Calculated properties

| Formula | System | Method | Remark | Result |
|---|---|---|---|---|
| otherwise H-covered Si0.5Ge0.5(001)-2×1, strained to the lattice of Si (−2.0%) | reaction Ge2H6(g) → GeH3* + GeH3* (dissociative adsorption; GeH3 goes to the Si atom and GeH3 to the Ge atom) at the two atoms of one dimer (bare Si and bare Ge), 2.36 nm² cell | HSE06-D3(BJ)//r2SCAN+rVV10 with a ωB97M-V cluster correction | r2SCAN+rVV10 missed its lab check on barriers; a lower path may exist; one random arrangement of the alloy; other bonds change too; the product isn't quite the equation's | reverse barrier height Eb,rev 1.39 eV |
| clean Si(001)-(2×1) terraces separated by rebonded SB steps | reaction Ge2H6(g) → Ge2H5* + H* (dissociative adsorption) at two neighbouring rebonded atoms at a step's foot (bare Si and bare Si), periodic surface cell, 4.73 nm² | RPBE//r2SCAN+rVV10 | r2SCAN+rVV10 missed its lab check on barriers; a structure isn't fully relaxed; its electronic state is in doubt; the steps were kept buckled, though a level form with spins is lower in some methods | reverse barrier height Eb,rev 2.08 eV |
| β-Si3N4(0001) with 6.0 OH and 6.0 NH per nm² | etch step (*N)2(*NH)SiF + H2O(g) → (*N)(*NH)SiF(OH) + *NH (H2O breaking the Si-N back bond (to *N)), 1.50 nm² cell | HSE06-D3(BJ)//r2SCAN+rVV10 with a CCSD(T) cluster correction | r2SCAN+rVV10 missed its lab check on barriers; a higher saddle may lie on the way; the saddle covers only a later part of the step; the saddle covers only part of the step; the saddle may be that of another motion; the surface is metastable, as it has a lower form | back-reaction barrier 0.90 eV |
| Si dangling bond back-bonded to two O atoms and one Si atom near the SiO2/Si0.75Ge0.25(110) interface (Si0.75Ge0.25 strained to Si) | 1.4 Å into the amorphous SiO2 from interface 1, total charge 0, reaction: Si-H + H2O → Si-OH + H2 | RPBE | one path at one site in one model; the products have a lower arrangement; not checked against measurements | back-reaction barrier, Eb,rev 1.44 eV; reaction energy 0.22 eV |
| unpassivated Ge(100) surface, p(2×2) reconstruction with buckled dimers | etch step (*Ge)2(*GeBr)GeBr → (*Ge)2GeBr2 + *Ge (Br moving from its neighbour; once the site has reacted with 1 Br2), 1.28 nm^2 surface supercell | RPBE//r2SCAN+rVV10 | r2SCAN+rVV10 missed its lab check on barriers; other bonds change too; the product isn't quite the equation's; the saddle covers only part of the step; the saddle may be that of another motion | transition-state energy relative to the final state, ETS − EFS 0.59 eV |
| a-SiO2, surface OH number density = 4.1 per nm² | etch step (*O)3Si(OH) + HF(g) + NH3(g) → (*O)2SiF(OH) + *OH + NH3(g) (HF breaking the Si-O back bond, with NH3 as the proton's relay), Si site with initial Si–O bond lengths of 1.60, 1.63, 1.64 and 1.64 Å, cell area 1.45 nm² | RPBE//r2SCAN+rVV10 | r2SCAN+rVV10 missed its lab check on barriers; a higher saddle may lie on the way; one patch of a glass that a learned potential made; one site of one small amorphous model; the saddle covers only a later part of the step; the saddle covers only part of the step; the surface is metastable, as it has a lower form | backward barrier from the adsorbed product state 0.39 eV |
| oxygen vacancy near the a-SiO2/a-InGaZnO4 interface | 1.3 Å into the amorphous SiO2 from interface 2, total charge +1, reaction: among the atoms of Si-H-Si, a step that breaks In-O, Zn-O, Zn-O, O-Si and Si-H and forms In-O, Zn-O, Si-Si and O-H | r2SCAN meta-GGA | one path at one site in one model; a more direct path may be much lower; the products have a lower arrangement; not checked against measurements | back-reaction barrier, Eb,rev 1.64 eV |
| an O vacancy near the interface of amorphous HfO2 on monolayer MoS2 | 1.1 Å into the amorphous HfO2 from interface 1, total charge +2, reaction: H in the O vacancy + H on a nearby anion → the vacancy + H2 | HISS | one path at one site in one model; may include a change elsewhere in the stack; not checked against measurements | back-reaction barrier, Eb,rev 1.27 eV |
| Ge dangling bond back-bonded to three Ge atoms near the SiO2/Ge(001) interface | 1.1 Å into the Ge from interface 2, total charge 0, reaction: Ge• + H2 → Ge-H + H | r2SCAN meta-GGA | one path at one site in one model; the end was held apart, and is no minimum; a doubtful saddle; no saddle lies above both ends; not checked against measurements | back-reaction barrier, Eb,rev 0.00 eV |
| oxygen vacancy near the a-HfO2/a-InGa3Zn2O8 interface | 0.7 Å into the amorphous InGa3Zn2O8 from interface 1, total charge 0, reaction: the O vacancy + H2 → 2 H on its cations | r2SCAN+rVV10 | one path at one site in one model; an end point may not be fully relaxed; more than one step, with one saddle converged; the products have a lower arrangement; not checked against measurements | back-reaction barrier, Eb,rev 0.40 eV |
| oxygen vacancy near the a-Al2O3/a-In3GaZn2O8 interface | 0.6 Å into the amorphous In3GaZn2O8 from interface 2, total charge 0, reaction: the O vacancy + H2 → 2 H on its cations | HISS | one path at one site in one model; an end point may not be fully relaxed; the path dips below its end; the products have a lower arrangement; not checked against measurements | back-reaction barrier, Eb,rev 1.28 eV; reaction energy -0.59 eV |
| oxygen vacancy near the a-ZrO2/a-SiO2 interface | 5.6 Å into the amorphous ZrO2 from interface 1, total charge +1, reaction: H in the O vacancy → the vacancy + H on a nearby anion | HISS | one path at one site in one model; the products have a lower arrangement; not checked against measurements | back-reaction barrier, Eb,rev 0.26 eV; reaction energy 2.63 eV |